Simulation summary

DFT (r2SCAN) run on monoclinic CoNbHfSi2 (C2/m), (100) face, Hf-terminated, with Si beneath finished: tensile surface stress averaged over directions = 2.1 N/m
DFT (r2SCAN) run on gamma-TeO2, (010) face, Te-terminated, with O beneath finished: tensile surface stress averaged over directions = 0.3 N/m
DFT (r2SCAN) run on orthorhombic Pd2Mn (Pnma), (100) face, Pd-terminated, with MnPd beneath finished: tensile surface stress averaged over directions = 1.1 N/m
DFT (r2SCAN) run on hexagonal TlZnEr (P63/mmc), (20-23) face, terminated by half a layer of Er, with Zn beneath finished: tensile surface stress averaged over directions = 0.8 N/m
DFT (r2SCAN) run on tetragonal InPd2Sc2 (P4/mbm), (110) face, terminated by half a layer of In, with Sc beneath finished: tensile surface stress averaged over directions = 1.2 N/m
DFT (r2SCAN) run on trigonal MnHfSb2 (P-3m1), (0001) face, terminated by half a layer of Mn, with Sb beneath finished: tensile surface stress averaged over directions = -0.1 N/m
r²SCAN+rVV10 run on Ag2HgSnTe3S (Cm), (010) surface, ending in Te over Ag finished: tensile surface stress averaged over directions = 0.3 N/m
r²SCAN+U run on orthorhombic perovskite TiNdO3, (100) face, terminated by 2 O, with Nd beneath (remark: 4f levels left out) finished: tensile surface stress averaged over directions = 1.1 N/m
DFT (r2SCAN) run on Tm2Pt (Pnma), (100) surface, ending in Tm over Tm and Pt finished: tensile surface stress averaged over directions = 2.2 N/m
DFT (r2SCAN) run on tetragonal PdNiFe2 (P4/mmm), (111) face, PdNiFe2-terminated, with PdNiFe2 beneath finished: tensile surface stress averaged over directions = 1.9 N/m
DFT (r2SCAN) run on tetragonal Ga4V2Hf (I4/mmm), (100) face, terminated by 2 Ga, with HfV2 beneath finished: tensile surface stress averaged over directions = 3.0 N/m
DFT (r2SCAN) run on L10 IrTi, (100) face, terminated by half a layer of Ir, with Ti beneath finished: tensile surface stress averaged over directions = 3.0 N/m
r²SCAN+rVV10 run on triclinic C7H7KO6S (P-1), (010) face, H-terminated, with O beneath finished: tensile surface stress averaged over directions = 0.4 N/m
r²SCAN+U run on monoclinic MoLa2CaO6 (P21/c), (010) face, O-terminated, with O and LaO beneath finished: tensile surface stress averaged over directions = 0.4 N/m
DFT (r2SCAN) run on orthorhombic IrScGe (Pnma), (100) face, Sc-terminated, with Ir beneath finished: tensile surface stress averaged over directions = 0.1 N/m
DFT (r2SCAN) run on tetragonal Zn5SeS4 (I-4m2), (001) face, terminated by half a layer of Zn, with S, Zn, S, Zn and Se beneath finished: tensile surface stress averaged over directions = -0.4 N/m